DFT results

Crystal & Symmetry & System & Method & ε∞ (AMSET input) \\
\hline
AuGaSe2 & Ibam, #72 & temperature: 600, bands: hse06, carriers: holes, doping: 19 & perturbation theory (r²SCAN) & 8.1 \\
Te5S & C2, #5 & temperature: 300, bands: hse06, carriers: electrons, doping: 19 & perturbation theory (r²SCAN) & 21.2 \\
LiTaSe2 & R-3m & temperature: 300, bands: hse06, carriers: holes, doping: 19 & perturbation theory (r²SCAN) & 11.8 \\
CsBaBiUO7 & Imma & temperature: 900, bands: hse06, carriers: electrons, doping: 19 & perturbation theory (r²SCAN) & 4.7 \\
Ba4PtBi2 & I-42d, #122 & temperature: 600, bands: hse06, carriers: electrons, doping: 19 & perturbation theory (r²SCAN) & 12.4 \\
ordered In0.5Ga0.5N & I-42d, #122 & temperature: 300, bands: hse06, carriers: holes, doping: 19 & perturbation theory (r²SCAN) & 6.9 \\
TiNiGe half-Heusler & - & temperature: 300, bands: hse06, carriers: holes, doping: 19 & perturbation theory (r²SCAN) & 19.8 \\
GeO2 (germanium dioxide) & I41/amd, #141 & temperature: 300, bands: hse06, carriers: electrons, doping: 19 & perturbation theory (r²SCAN) & 3.7 \\